NbWVSi6 (Fmm2) | PBEsol | ρ_calc 6.787 g/cm³ | average nearest-neighbor distance ⟨d_NN⟩ 2.587 angstrom | lattice parameter a 4.525 angstrom | b 7.922 angstrom | unit cell dimension c 13.55 angstrom | average V-site bond length (10 nearest neighbors) 2.610 angstrom
CGaNb2 MAX phase | r2SCAN | min. optical phonon freq. at Γ (imag. as negative) 83.16 cm⁻¹
aluminum orthoniobate (P-4m2, #115), with the lattice vectors of ScNbO4 | MACE-MPA-0 (machine-learned potential) (remark: without LO-TO splitting) | highest-frequency Γ mode without LO–TO splitting 594 cm⁻¹
Si4VW (Cmmm, #65), -1% uniaxial deformation along [100] | r2SCAN | lattice parameter a 4.444 angstrom | b 7.795 angstrom | unit cell dimension c 4.485 angstrom | ρ_calc 7.420 g/cm³ | average nearest-neighbor distance ⟨d_NN⟩ 2.562 angstrom | min. V–1NN distance 2.578 angstrom